Computed values

- NiMg3O4 [Pm-3m]: r2SCAN+U with the gap of HSE06, with independent particles film's extinction coefficient k at 193 nm 0.47, film's refractive index n at 193 nm 1.70
- Ba5Sb3O [I4/mcm]: r2SCAN+rVV10 with the gap of HSE06, with independent particles film's extinction coefficient k at 193 nm 1.63, film's refractive index n at 193 nm 1.23
- W4TiZr [F-43m]: r2SCAN, with independent particles film's extinction coefficient k at 193 nm 2.78, film's refractive index n at 193 nm 1.38, thickness for an optical density of 3 at 193 nm 39 nm
- In5Se8 [F-43m]: r2SCAN+rVV10, with independent particles film's extinction coefficient k at 193 nm 2.07, film's refractive index n at 193 nm 1.91
- RuMoNb2 [Fm-3m]: r2SCAN, with independent particles film's extinction coefficient k at 193 nm 3.09, film's refractive index n at 193 nm 0.97, thickness for an optical density of 3 at 193 nm 36 nm
- Bi2Ge2S5 [P-3m1]: r2SCAN+rVV10 with the gap of HSE06, with independent particles film's extinction coefficient k at 193 nm 1.92, film's refractive index n at 193 nm 0.82
- bcc As: r2SCAN, with independent particles film's extinction coefficient k at 193 nm 2.29, film's refractive index n at 193 nm 0.73
- L10 PdAu [P4/mmm]: r2SCAN, with independent particles film's extinction coefficient k at 193 nm 1.45, film's refractive index n at 193 nm 1.40
- Bi4Se2S [R-3m]: r2SCAN+D4, with independent particles film's extinction coefficient k at 193 nm 1.45, film's refractive index n at 193 nm 0.73
- WMo3 [Fm-3m]: r2SCAN, with independent particles film's extinction coefficient k at 193 nm 3.33, film's refractive index n at 193 nm 1.05, thickness for an optical density of 3 at 193 nm 33 nm
- PTeS3 [P21/m]: r2SCAN+rVV10, with independent particles film's extinction coefficient k at 193 nm 1.59, film's refractive index n at 193 nm 1.75
- NiCu7 [Fm-3m]: r2SCAN, with independent particles film's extinction coefficient k at 193 nm 1.72, film's refractive index n at 193 nm 1.09, thickness for an optical density of 3 at 193 nm 65 nm
- YPtBi [F-43m]: r2SCAN, with independent particles film's extinction coefficient k at 193 nm 2.59, film's refractive index n at 193 nm 1.68
- cubic BAs [F-43m]: r2SCAN+U+rVV10 with the gap of HSE06, with independent particles film's extinction coefficient k at 193 nm 2.76, film's refractive index n at 193 nm 4.96
- α-Bi2Mg3: r2SCAN with the gap of HSE06, with independent particles film's extinction coefficient k at 193 nm 2.11, film's refractive index n at 193 nm 0.65
- Au13Cu3 [Amm2]: r2SCAN, with independent particles film's extinction coefficient k at 193 nm 1.32, film's refractive index n at 193 nm 1.58
- SrNiSn3 [I4mm]: r2SCAN, with independent particles film's extinction coefficient k at 193 nm 1.99, film's refractive index n at 193 nm 0.84
- double perovskite OsZnSr2O6: r2SCAN, with independent particles film's extinction coefficient k at 193 nm 0.85, film's refractive index n at 193 nm 2.30
- BiSb7Te12 [C2/m]: r2SCAN+rVV10 with the gap of HSE06, with independent particles film's extinction coefficient k at 193 nm 1.19, film's refractive index n at 193 nm 1.25
- Heusler SnFeCo2: r2SCAN, with independent particles film's extinction coefficient k at 193 nm 1.88, film's refractive index n at 193 nm 2.13
- Y2ScTe4 [C2/m]: r2SCAN, with independent particles film's extinction coefficient k at 193 nm 1.90, film's refractive index n at 193 nm 1.79, thickness for an optical density of 3 at 193 nm 56 nm
- FeNbSb half-Heusler: r2SCAN+rVV10 with the gap of HSE06, with independent particles film's extinction coefficient k at 193 nm 2.67, film's refractive index n at 193 nm 2.06
- CrPdO2 delafossite: r2SCAN, with independent particles film's extinction coefficient k at 193 nm 1.35, film's refractive index n at 193 nm 1.75, thickness for an optical density of 3 at 193 nm 79 nm
- VO [Pmmn]: r2SCAN+U with the gap of HSE06, with independent particles film's extinction coefficient k at 193 nm 0.72, film's refractive index n at 193 nm 1.19
- GaPr2 [Pnma]: r2SCAN+rVV10, with independent particles film's extinction coefficient k at 193 nm 1.89, film's refractive index n at 193 nm 1.10
- Tc4Ti3U [Pmmm]: r2SCAN, with independent particles film's extinction coefficient k at 193 nm 2.94, film's refractive index n at 193 nm 1.18
- As2Te [P-3m1]: r2SCAN+D4, with independent particles film's extinction coefficient k at 193 nm 1.89, film's refractive index n at 193 nm 0.92
- Sn8Ba3Li4 [C2/m]: r2SCAN, with independent particles film's extinction coefficient k at 193 nm 1.78, film's refractive index n at 193 nm 0.85
- FePd4 [I4/m]: r2SCAN, with independent particles film's extinction coefficient k at 193 nm 1.63, film's refractive index n at 193 nm 0.97
- CaZn2Ge2 [I4/mmm]: r2SCAN+rVV10, with independent particles film's extinction coefficient k at 193 nm 2.34, film's refractive index n at 193 nm 0.89
- BeK4As2 [R-3m]: r2SCAN with the gap of HSE06, with independent particles film's extinction coefficient k at 193 nm 1.54, film's refractive index n at 193 nm 1.21
- LuSeO3F [P-1]: r2SCAN with the gap of HSE06, with independent particles film's extinction coefficient k at 193 nm 0.33, film's refractive index n at 193 nm 2.22